Calculated properties

InAl3B2As6 (space group P1), silicon-on-boron substitution (SiB) (site 1 of 2), 1 in 4 by r²SCAN+D3(BJ)-ATM (remark: doubtful) → M_tot per cell 0.166 Bohr magnetons, maximum local spin moment 0.033 Bohr magnetons
SrZn2F6 (space group C2/m), neutral zinc monovacancy (VZn), 36-atom cell by r²SCAN (remark: doubtful) → M_tot per cell 2 Bohr magnetons
Ga2Al2PAs3 (space group Pmm2), neutral hydrogen in an interstitial position (H_i), 32-atom cell by DFT-LDA (remark: doubtful: the moment doesn't fit the electron count, so bands are partly filled on this k-mesh) → M_tot per cell 0.668 Bohr magnetons, maximum local spin moment 0.086 Bohr magnetons
ZnWO4 (space group P2/c), Cu substituting for W, 1 in 4 by SOGGA → M_tot per cell 1.07 Bohr magnetons, maximum local spin moment 0.390 Bohr magnetons
ordered Cd0.75Hg0.25Se (space group Pm), gold-on-cadmium substitution (AuCd) (site 1 of 3), 1 in 12 by TASK (remark: doubtful) → M_tot per cell 0.246 Bohr magnetons, maximum local spin moment 0.064 Bohr magnetons
RbKZnGe (space group Amm2), Sr substituting for K, 1 in 8 by vdW-DF2 (remark: doubtful) → M_tot per cell 0.000 Bohr magnetons, maximum local spin moment 0.000 Bohr magnetons
ordered PbS0.625Se0.375 (space group Pm), neutral lead-on-sulfur antisite (PbS) (site 1 of 5), 32-atom cell by r²SCAN+rVV10 → M_tot per cell 1.908 Bohr magnetons, maximum local spin moment 0.471 Bohr magnetons
scheelite-type CaMoO4, iron-on-calcium substitution (FeCa), 1 in 4 by BLYP → M_tot per cell 4 Bohr magnetons, maximum local spin moment 3.514 Bohr magnetons
In2Ga2S3Te (space group P3m1), neutral indium monovacancy (VIn) (site 1 of 2), 32-atom cell by HSE06+D3(BJ) (remark: doubtful) → M_tot per cell 1 Bohr magnetons
Ca2LaTaO6 (space group R-3), Zr substituting for Ta, 1 in 7 by MS-B86bl → M_tot per cell 0.999 Bohr magnetons, maximum local spin moment 0.079 Bohr magnetons
SrNi2As2O8 (space group R-3), neutral nickel monovacancy (VNi), 52-atom cell by r²SCAN+rVV10 → M_tot per cell 12 Bohr magnetons, maximum local spin moment 1.627 Bohr magnetons
KSrRhH6 (space group F-43m), ruthenium-on-rhodium substitution (RuRh), 1 in 8 by PBEsol+SOC (remark: doubtful) → M_tot per cell 0.329 Bohr magnetons, maximum local spin moment 0.298 Bohr magnetons, maximum absolute local orbital moment 0.511 Bohr magnetons
BaZrGeO5 (space group C2/c), aluminum-on-germanium substitution (AlGe), 1 in 4 by SCAN+rVV10 → M_tot per cell 1 Bohr magnetons, maximum local spin moment 0.579 Bohr magnetons
Rb2CdPb (space group Cmcm), indium-on-lead substitution (InPb), 1 in 8 by revPBE0 → M_tot per cell 1 Bohr magnetons
ZnC4H2O4 (space group C2/c), phosphorus-on-carbon substitution (PC) (next to 1 H), 12.5% P by MS1 → M_tot per cell 1 Bohr magnetons, maximum local spin moment 0.323 Bohr magnetons
SiO2 (space group P1), gold-on-silicon substitution (AuSi) (site 2 of 4), 1 in 8 by TASK → M_tot per cell 0.999 Bohr magnetons, maximum local spin moment 0.559 Bohr magnetons, median optical excitation energy 12.86 eV